Formula & System & Method & Remark & Result \\
\hline
Ge(100)-(2×1), with one H on each dimer atom & etch step I(g) → I (on its neighbour Ge), with the surface's Ge-Ge (the named bond) parted, and Ge-H formed (the first reaction of I• near the Ge-Ge dimer bond of (*Ge)2(*GeH)GeI), 1.28 nm² cell & r²SCAN+rVV10 & its electronic state is in doubt; without the halogen atom's spin-orbit coupling & ZPVE correction to ΔE$_{rxn}$ (product relative to separated reactants) -0.05 eV \\
otherwise clean Si$_{0.5}$Ge$_{0.5}$(001)-(2×1) coherently strained to Si (−2.0% strain) & reaction BCl* → B* + Cl* (decomposition of an adsorbed fragment; the group's Cl moves to a surface Ge atom that is bonded to its site) bridging neighbouring atoms of two dimers in one row (Si and Si), slab model with a 2.36 nm² lateral cell & r²SCAN+rVV10 & a state with two lone dangling bonds may have a lower, spin-polarized form; one random arrangement of the alloy; the reference surface relaxed to a lower form & zero-point energy correction to the reaction energy -0.01 eV \\
InN(0001) with co-adsorbed H on surrounding sites & reaction C2H5* + H* → C2H6(g) (recombinative desorption) at two neighbouring top atoms (In-C2H5 and In-H), 3/4 ML H, 1.30 nm² supercell & r²SCAN+rVV10 & its electronic state is in doubt & ΔE$_{ZPE}$ of the reaction, with the products at infinite separation 0.10 eV \\
clean AlN(000-1)-2×2 with Al adatoms & reaction GeH4(g) → GeH3* + H* (dissociative adsorption; GeH3 goes to the Al adatom and H to the N rest atom) at an adatom and the nearest rest atom (bare Al and bare N), 1.00 nm² cell & r²SCAN+rVV10 & other bonds change too; the product isn't quite the equation's & ZPE(product) − ZPE(separated reactants) 0.09 eV \\